DFT results

Task: estimate the DFT (r2SCAN) result for NaCuO2 (C2/m, monoclinic).
Answer: modulus of rigidity 37.4 GPa, modulus of elasticity in tension 96.1 GPa, Poisson's ratio 0.28, density ρ 4.32 g cm⁻³, modulus of hydrostatic compression 55.5 GPa and universal anisotropy 5.1

Q: What does DFT (r2SCAN) give for Mn2NbGa (Fm-3m, cubic)?
A: The modulus of rigidity is 56.7 GPa, the modulus of elasticity in tension is 146 GPa, the Poisson's ratio is 0.29, the density ρ is 7.55 g cm⁻³, the modulus of hydrostatic compression is 114 GPa and the universal anisotropy is 2.3.

Q: What does r2SCAN+rVV10 give for SrCu2F8 (C2/m, monoclinic)?
A: The modulus of rigidity is 9.5 GPa, the modulus of elasticity in tension is 25.4 GPa, the Poisson's ratio is 0.34, the density ρ is 4.04 g cm⁻³, the modulus of hydrostatic compression is 8.8 GPa and the universal anisotropy is 17.

Q: What does DFT (r2SCAN) give for YMg2Cu2 (I4/mmm)?
A: The modulus of rigidity is 24.4 GPa, the modulus of elasticity in tension is 65.2 GPa, the Poisson's ratio is 0.34, the density ρ is 4.52 g cm⁻³, the modulus of hydrostatic compression is 66.6 GPa and the universal anisotropy is 2.0.